Computed values

harmonic transition-state theory on RPBE//rev-vdW-DF2 predicts that the reaction Ru(dmpd)2* → Ru(CH3C(CH)CHC(CH2)CH3)(dmpd)* + H* on Ru(10-15) (dmpd: 2,4-dimethylpentadienyl) has a log₁₀ of the forward rate constant kf (s⁻¹) at 200 °C of 13.0, a log₁₀ of the forward rate constant kf (s⁻¹) at 300 °C of 13.1, a log₁₀ of the forward rate constant kf (s⁻¹) at 400 °C of 13.1, a log10 of the reverse rate constant in s⁻¹ at 300 °C, per site at unit coverages of -1.4 and a log10 of the reactive uptake coefficient per gas-surface collision at T = 300 °C of 0.0. harmonic transition-state theory on RPBE//rev-vdW-DF2 predicts that the elementary step MoO2F2* + H* ⟶ MoO2F* + HF* on H-precovered Mo(110) at 10.7 H per nm² (1.12 nm² cell) (remark: the barrier may be too high, as the path starts above the reactants' lowest state; only an estimate, as no saddle converged; may be too fast, as any rise to the separated fragments isn't counted) has a log10(kf/s⁻¹) at 200 °C, per site at unit coverages of -7.8, a log10(kf/s⁻¹) at 300 °C, per site at unit coverages of -4.0 and a log10(kf/s⁻¹) at 400 °C, per site at unit coverages of -1.4.